First-principles data

Nb<sub>5</sub>Si<sub>3</sub> (pentaniobium trisilicide) (Fmmm), Au incorporated on the Nb sublattice (Au<sub>Nb</sub>) (11-fold site), 1-in-20 replacement | HSE06 hybrid DFT (remark: doubtful) | substitution energy: 2.61 eV